First-principles data

Rb<sub>4</sub>Fe<sub>2</sub>O<sub>5</sub> in No. 15 / HSE06 / calculated energy gap: 3.84 eV
AgCuS<sub>2</sub> in No. 47 / HSE06 / calculated energy gap: 0.00 eV
C<sub>11</sub>H<sub>16</sub>BrClNOPt in No. 2 / HSE06 / calculated energy gap: 3.54 eV
FeRh<sub>2</sub>Pd in No. 166 / HSE06 / calculated energy gap: 0.00 eV
BaHo2Te4 in Pnma / HSE06 (remark: 4f levels left out) / calculated energy gap: 1.34 eV
KCuAm2S4 in Cmcm / r²SCAN / calculated energy gap: 0.00 eV
FeRuPt<sub>14</sub> in No. 38 / HSE06 / calculated energy gap: 0.00 eV
BaSrBiInO6 in F-43m / HSE06 / calculated energy gap: 1.09 eV